{"formula": "orthorhombic BaSr2RhO5", "sg": "Immm, #71", "case": "(010) surface, 8.9 Å film", "xc": "optPBE-vdW", "work function Φ [eV]": 4.2}
{"formula": "hexagonal PtAu3", "sg": "P-6m2, #187", "case": "(11-20) surface, 7.0 Å film", "xc": "DFT-r2SCAN", "E_surf [J m-2]": 1.3}